Computed values

## CaLaSi4 (I-4m2)
DFT-r2SCAN results
density: 3.77 g/cm³
formation energy with respect to competing phases: -1 meV per atom
E_coh: 4.68 eV per atom
electronic DOS g(EF): 0.31 per eV per atom

## Li2Ti4O9 (P-3c1)
r2SCAN+rVV10 results
density: 3.89 g/cm³
formation energy with respect to competing phases: 5 meV per atom
E_coh: 6.42 eV per atom